First-principles data

With HISS, we obtain for Si at the N site near the Si3N4-on-GaN polar-face interfaces (Si3N4/GaN interface 1, gallium-polar (0001) orientation of the GaN, 3.9 Å into the GaN) (remark: one site in one model; includes a wider rearrangement of the stack; the same calculation in HSE06 missed its lab check) a (+3/+2) charge transition level above the VBM of GaN of 2.69 eV and a (+2/-1) charge transition level above the VBM of GaN of 2.63 eV. With HISS, we obtain for interstitial O near the interface of Al2SiO5 on GaN(0001) (4.6 Å into the amorphous Al2SiO5 from interface 2, the N face, (000-1), of GaN against Al2SiO5, bonded to 2 Al + 1 O at charge 0, bonded to 2 Al at charge -2) (remark: one site in one model; a metastable level in HSE06; its depth differs with its charge; the same calculation in HSE06 missed its lab check) a (0/-1) charge transition level above the VBM of GaN of 1.90 eV. Calculations on near-interface O vacancy in Al2O3/GaN(0001) (Al2O3/GaN interface #1 (Ga-polar, (0001)), 4.8 Å on the amorphous Al2O3 side) with HISS (remark: one site in one model; a lower state of another sort isn't counted; a lower structure may be missing; the same calculation in HSE06 missed its lab check) yield a (+2/0) charge transition level above the VBM of GaN of 2.59 eV. Calculations on vacant Ga site near the interface of pseudomorphic Al0.5Ga0.5N on GaN(0001) (1.0 Å into the GaN from interface 1 (Ga-face (0001) GaN against Al0.5Ga0.5N), site bonded to 4 N) with hybrid DFT (HSE06) (remark: one site in one model; a metastable level; a broken-symmetry spin state; this method missed its lab check) yield a (+1/0) charge transition level above the VBM of GaN of 0.66 eV, an E_C − E_t (+1/0, GaN) of 2.55 eV, a (+1/0) charge transition level above the VBM of Al0.5Ga0.5N of 1.03 eV and an E_C − E_t (+1/0, Al0.5Ga0.5N) of 3.12 eV. Calculations on an N vacancy with added H near the interface of HfO2 on GaN(0001) (1.5 Å into the GaN from interface 1, the Ga face, (0001), of GaN against HfO2) with TASK (remark: one site in one model; includes a wider rearrangement of the stack; its depth differs with its charge; the same calculation in HSE06 missed its lab check) yield a (0/-2) charge transition level above the VBM of GaN of 2.92 eV. Calculations on vacant Ga site near the interface of pseudomorphic Al0.25Ga0.75N on GaN(0001) (3.6 Å into the GaN from interface 1 (Ga-face (0001) GaN against Al0.25Ga0.75N), site bonded to 4 N) with hybrid DFT (HSE06) (remark: one site in one model; the defect moves or rebonds away from this site; this method missed its lab check) yield a (+3/0) charge transition level above the VBM of GaN of 0.86 eV, an E_C − E_t (+3/0, GaN) of 2.35 eV, a (+3/0) charge transition level above the VBM of Al0.25Ga0.75N of 1.11 eV and an E_C − E_t (+3/0, Al0.25Ga0.75N) of 2.60 eV. Calculations on near-interface N vacancy in SiO2/GaN(1-100) (6.2-Å depth into GaN relative to interface 1, bonded to 4 Ga atoms) with HISS (remark: one site in one model; a metastable level in HSE06; the same calculation in HSE06 missed its lab check) yield a (+3/+2) charge transition level above the VBM of GaN of 0.82 eV and a (+2/+1) charge transition level above the VBM of GaN of 0.79 eV.